{"formula": "Fe3RuAl4", "sg": "I4/mmm", "case": "double counting: fixed, bands: r2scan, kelvin: 300", "xc": "r2SCAN+DMFT at 300 K with a fixed double counting", "magnetic ions' share of the states at the poorer edge of the gap by DMFT, taken as 0 if there is no gap or a wide band sets it [%]": 0.00}
{"formula": "Li5NiN2", "sg": "P-3m1", "case": "double counting: fixed, bands: r2scan, kelvin: 600", "xc": "r2SCAN+DMFT at 600 K with a fixed double counting", "magnetic ions' share of the states at the poorer edge of the gap by DMFT, taken as 0 if there is no gap or a wide band sets it [%]": 52}
{"formula": "manganese telluride (Mn3Te4)", "sg": "P-43m, #215", "case": "double counting: fixed, bands: pbesol, kelvin: 600", "xc": "PBEsol+DMFT at 600 K with a fixed double counting", "magnetic ions' share of the states at the poorer edge of the gap by DMFT, taken as 0 if there is no gap or a wide band sets it [%]": 0.00, "mean lasting moment of the Mn atoms by DMFT [μB]": 4.03}
{"formula": "cobalt rhodium germanide (CoRhGe)", "sg": "Cmcm, #63", "case": "double counting: fixed, bands: r2scan, kelvin: 600", "xc": "r2SCAN+DMFT at 600 K with a fixed double counting", "magnetic ions' share of the states at the poorer edge of the gap by DMFT, taken as 0 if there is no gap or a wide band sets it [%]": 0.00}
{"formula": "intermetallic CoRh3Bi8", "sg": "P1, #1", "case": "double counting: fixed, bands: r2scan, kelvin: 600", "xc": "r2SCAN+DMFT at 600 K with a fixed double counting", "magnetic ions' share of the states at the poorer edge of the gap by DMFT, taken as 0 if there is no gap or a wide band sets it [%]": 0.00}
{"formula": "TiTa2NbFe8Sn4", "sg": "P4/mmm, #123", "case": "double counting: fixed, bands: r2scan, kelvin: 600", "xc": "r2SCAN+DMFT at 600 K with a fixed double counting", "magnetic ions' share of the states at the poorer edge of the gap by DMFT, taken as 0 if there is no gap or a wide band sets it [%]": 0.00}
{"formula": "intermetallic TaMoMn4", "sg": "P63mc, #186", "case": "double counting: fixed, bands: pbesol, kelvin: 600", "xc": "PBEsol+DMFT at 600 K with a fixed double counting", "magnetic ions' share of the states at the poorer edge of the gap by DMFT, taken as 0 if there is no gap or a wide band sets it [%]": 0.00}
{"formula": "MgVSiO4", "sg": "Imma, #74", "case": "double counting: following, kelvin: 600", "xc": "r2SCAN+DMFT at 600 K", "magnetic ions' share of the states at the poorer edge of the gap by DMFT, taken as 0 if there is no gap or a wide band sets it [%]": 90}